Calculated properties

## orthorhombic ordered Na₀.₅Li₀.₅TaO₃ (#65)
DFT-PBE results
remark: doubtful: it includes the strain energy of another functional's geometry
energy of mixing from NaTaO3 and LiTaO3 in the P4/mbm structure: 5.269 meV/atom